First-principles data

Compound & Case & Method & Remark & Ē(V d, majority spin, VB) − E$_{VBM}$ [eV] & Bottom of the majority-spin V d level in the valence band (above the valence band edge) [eV] & top of the majority-spin V-d-derived valence-band states above the valence band maximum [eV] & Filling of the majority-spin V d level in the valence band [%] & Share on V of the majority-spin V d level in the valence band [%] \\
\hline
crystalline silicon (Fd-3m) with 3.9×10²⁰ cm⁻³ of vanadium impurities occupying 0.781% of the lattice sites & periodic array of neutral dopants, at the undoped r2SCAN lattice, no spin-orbit coupling & TASK on r2SCAN geometries & not checked against measurements; its carriers are neither clearly free nor bound; the valence band edge is ill-defined & -0.32 & -0.47 & -0.18 & 100 & 72 \\
V-doped 2H-WSe$_2$ (P63/mmc, 12.5% of W sites substituted, 2.0×10²¹ cm⁻³) & bulk layered crystal, periodic array of neutral dopants, at the undoped r2SCAN+rVV10 lattice, no spin-orbit coupling & r2SCAN on r2SCAN+rVV10 geometries & not checked against measurements & -0.78 & -1.08 & -0.17 & 94 & 34 \\